With PET-OMAD-S (machine-learned potential), we obtain for Sn at the Si position (Sn_Si) in tetragonal Y₂Pd₅Si₂ (space group P4/mmm) (on 1 of 8 sublattice sites) a substitution energy E_sub of 1.29 eV.

Calculations on a (0001) slab of hexagonal RhCu₃Ga₃ (space group P6₃/m) (film 10.3 angstroms in thickness) with HISS yield a calculated band-gap energy of 0.00 eV.

With HSE06+D3(BJ), we obtain for a sheet of Ni2SeS3 (space group P-3m1) (2 layers) a density of electronic states g(E) within roughly 0.2 eV on either side of the Fermi level of 0.287 states/eV per atom.

With DD-RSH-CAM, we obtain for Bi substituting for Sb (site 1 of 2) in GeSbF5 (space group P1) (1 in 4) a calculated largest gap near E_F of 7.199 eV and a calculated energy gap between occupied and unoccupied states of 7.199 eV.

Calculations on the neutral Ir vacancy (V_Ir) (site 1 of 3) in tetragonal La₂Ir₄ZnGe₃ (space group P4̄m2) (supercell size: 30 atoms, reference: pure elements) with mBEEF (remark: doubtful: it includes the strain energy of another functional's geometry) yield an E_form of 1.71 eV.

With DFT-LDA, we obtain for a (100) slab of monoclinic Zr₄Zn₂S (space group C2/m) (film 4.4 angstroms in thickness) (remark: doubtful: it includes the strain energy of another functional's geometry) an E_surf of 2.05 J/m2.

With r2SCAN meta-GGA, we obtain for a (001) slab of orthorhombic Hf₅NbRu₆ (space group Immm) (film 13.6 angstroms in thickness) a work function Φ of 4.34 eV.

Calculations on Cu substituting for Cd in Pb3CdSSe3 (space group P1) (1 in 4) with DFT (PBEsol) yield a substitution energy E_sub of 1.48 eV.